First-principles data

Formula  Symmetry  Theory  Calculated smallest direct gap including spin–orbit coupling (SOC) [eV]
Ag₂CdSnSe₂S₂  C2  r²SCAN+rVV10  0.38
Ag5(PO4)Te  P4/nmm  r²SCAN  0.98
MgTeO4  P2/c  r²SCAN  2.63
CaAl₂Te₄  P4/nbm  r²SCAN+rVV10  1.57